formula & symmetry & theory & slope of E$_{g}$ versus pressure [meV/GPa] & calculated ∂E$_{g}$/∂(ln V) [eV] & calculated direct-gap volume deformation potential a$_{V}$ [eV] & bulk modulus of elasticity [GPa] \\
\hline
NaMgPSO$_{3}$·9H$_{2}$O & P2$_{1}$, no. 4 & r2SCAN+rVV10 & 155 & -5.35 & -5.36 & 34.6 \\
Y$_{2}$TeS$_{2}$ & P-3m1, no. 164 & r2SCAN+rVV10 & -6.7 & 0.45 & 1.78 & 67.6 \\
C$_{22}$H$_{24}$N$_{2}$O$_{6}$S & P1, no. 1 & r2SCAN+rVV10 & -105 & 1.21 & 1.14 & 11.5 \\
AgAlP2O7 & P21/c & r²SCAN & 10.6 & -1.17 & -1.38 & 110 \\